DFT results

| Formula | Space group | System | Theory | Result |
|---|---|---|---|---|
| pyrochlore Y2Hf2O7 | Fd-3m | - | PBE0 | electronic permittivity 3.95; lowest optical vibration at Γ 39 cm⁻¹; highest vibration at Γ, with the longitudinal shift 807 cm⁻¹ |
| HfTaN | P3m1 | spin-orbit: if heavy | the Boltzmann equation for a metal (r²SCAN, scaled by Ziman's formula, with PBEsol's spin-orbit correction) | phonon-limited resistivity at 77 K by Ziman's formula in r2SCAN, with any correction for spin-orbit coupling 2.66 μΩ cm |